Computed values

crystal; space group; method; result
MgZr3Co4; R-3m; r²SCAN; "nearest neighbours (Zr–Co) 2.66 Å; nearest neighbours (Mg–Co) 2.76 Å"
OsNpPN; #129; r²SCAN; "permittivity at 633 nm (ε1) 2.6; permittivity at 633 nm (ε2) 17"
VTiMg30O32; #123; r2SCAN+U; mean electron mass 0.37 m_e
BiAlSbO6; P-31c; r²SCAN; energy of formation -1.9 eV/atom
Zr6SnN; R-3; r²SCAN; states at the Fermi level 0.51 per eV per atom
InNa3K2Cl6; #12; r2SCAN+rVV10; energy of formation -2.0 eV/atom
Al3RuY2; #166; r²SCAN; "wavelength (dip in reflectance) 530 nm; reflectance (dip in reflectance) 47 %"
U2Ta3Ge4; Pnma; r²SCAN; energy of formation -0.5 eV/atom
MnCa2F6; #136; HSE; calculated band gap 5.4 eV
Pt3Zr5; #193; r²SCAN; "unscreened plasma energy of free electrons 2.64 eV; least unscreened plasma energy over polarisations 1.78 eV; sunlight absorbed by an opaque piece 44 %; daylight through a 10 nm film 21 %; mean interband ε2 from 800 to 2500 nm 35"
AuCuSe4; #13; r²SCAN; "absorption of a small sphere in water (400 to 700 nm) 16 μm²/μm³; absorption of a small sphere in water (700 to 1350 nm) 4.8 μm²/μm³"
IrPt3S8; #166; r2SCAN+rVV10; states at the Fermi level 0.43 per eV per atom
MgLiRbO2; #12; r²SCAN; "quadrupole coupling size (Li) 0.166 MHz; highest NQR line (Li) 0.088 MHz; field gradient Vzz (Mg) 1.76 ×10²¹ V/m²; field gradient's asymmetry (Mg) 0.50; quadrupole coupling size (Mg) 8.49 MHz; highest NQR line (Mg) 2.44 MHz"
Pt4Pd3Fe; #139; r²SCAN; "mean Bader basin volume (Fe) 9.6 Å³; mean Bader basin volume (Pd) 14.2 Å³; mean Bader basin volume (Pt) 16.7 Å³"
SnInTi6; #38; r²SCAN; volume 18 Å³/atom
IrPtNaO6; #163; r²SCAN; energy of formation -0.8 eV/atom